DFT results

* phosphorus substituting for silicon with added hydrogen close to the interface of SiO2 with the (0001) and (000-1) faces of 4H-SiC, 3.2 Å deep in 4H-SiC, interface 1, Si-face (0001) 4H-SiC/SiO2: HSE (remark: one site in one model; a metastable level; the passivant doesn't stay bonded at the defect; this method missed its lab check) ε(+2/+1) − E_VBM, 4H-SiC 1.35 eV